Calculated properties

formula & symmetry & system & functional & remark & result \\
\hline
Mo$_2$CoNi$_2$Si$_4$ & P3m1 & - & PET-OMat-S (machine-learned potential) & - & C44 89.74 GPa; isotropic Poisson ratio (VRH) 0.361; longitudinal sound velocity v$_l$ (polycrystalline) 6.193 km s⁻¹; transverse wave speed c$_T$ in a polycrystalline solid 2.890 km s⁻¹; Debye temperature (elastic) 401.2 K \\
YBi & Pm-3m & using the ScBi cell parameters & DFT (PBEsol) & - & density of states N(E) averaged over approximately E$_F$ ± 0.2 eV 1.103 states/eV per atom \\
CdAs$_2$ & I4$_1$22 & biaxially strained by +1.6% in the (100) plane, cell otherwise fixed & DFT (r2SCAN) & - & E(ε) − E(0) 3.626 meV atom⁻¹; average in-plane stress (σ$_{xx}$ + σ$_{yy}$)/2 (tensile > 0) 1.571 GPa \\
HfRh4Ag2Si & P4/mmm & - & rMS-RPBEl & - & computed E$_g$ 0.00 eV \\
Co$_5$RuCu & I4mm & - & DFT (PBEsol) & - & theoretical density 9.950 g/cm3; mean nearest-neighbor separation 2.445 Å; cell parameter a 2.521 Å; lattice parameter c 24.12 Å; mean bond length between the Ru site and its 12 nearest neighbours 2.524 Å \\
Ba$_7$Bi$_3$S$_2$ & I4/mmm & - & SevenNet-l3i5 (machine-learned potential) & - & min. optical phonon freq. at Γ (imag. as negative) 20.19 cm⁻¹ \\
RuCrSb2 & Pmc21 & spins up-down-up-down & WC & - & magnetic moment 0.00 μB per atom \\
Y$_2$AuAg$_3$ & P4mm & - & hybrid DFT (HSE06) & - & bulk modulus 82 GPa \\
ordered Si$_{0.5}$Ge$_{0.5}$O$_2$ & Cmmm & - & SCAN & - & V/N 8.6 Å3/atom \\
Zr$_2$AuNiCu$_2$In$_2$ & P-4m2 & - & AM05 & doubtful: it includes the strain energy of another functional's geometry & heat of formation -0.36 eV per atom \\
HfPd & P4/nmm & - & r2SCAN+rVV10 & - & density of states N(E) averaged over approximately E$_F$ ± 0.2 eV 0.776 states/eV per atom; average v$_F$ 2.655 10⁵ m/s \\
Cu$_3$TeF$_8$ & C222 & - & DFT (PBEsol) & - & V/N 15.1 Å3/atom \\